Calculated properties

low quartz (silicon(IV) oxide), As–Al complex (As_Si–Al_Si), charge +1, spin 1/2, about C1 symmetry, nucleus: O with 1 Si at 1.68 Å and 1 Al at 1.81 Å, with the most spin / r2SCAN on HSE06 geometries (remark: HSE06, which gave the structure, may spread the hole too far; in a test radical the isotropic part was over 25% off the all-electron value) / isotropic ¹⁷O hyperfine coupling a: -61.5 MHz / axial ¹⁷O hyperfine coupling b (A∥ = a + 2b): -81.9 MHz
monoclinic hafnium(IV) oxide, vacancy–Sn complex (V_O–Sn_Hf), charge +1, spin 1/2, on the O site with 3 Hf at a mean 2.08 Å, about C1 symmetry, nucleus: O with 3 Hf at 2.14 to 2.21 Å and 1 Sn at 2.18 Å, 2.18 Å from the atom with the most spin / DD-PBE0 on HSE06 geometries (remark: this charge is never the stable one) / isotropic ¹⁷O hyperfine coupling a: -66.4 MHz / axial ¹⁷O hyperfine coupling b (A∥ = a + 2b): -13.9 MHz / quadrupole coupling eQVzz/h of ¹⁷O: -2.35 MHz / net spin on the atom (in its Voronoi cell): 0.092 electrons